Calculated properties

## Bi2O2Se (I4/mmm), +1.5% shear strain between [100] and [001]
PET-OMAD-S (machine-learned potential) results
E(ε) − E(0): 0.148 meV per atom
shearing stress: 0.175 GPa